crystal, symmetry, case, functional, remark, configurational energy relative to the ordered P-3m1 structure containing 25% unlike pairs [meV/atom]
Mo1 N2 Zr1, P-3m1, "P-3m1-ordered, unlike-pair fraction 62%", optB88-vdW, doubtful: it includes the strain energy of another functional's geometry, -45.88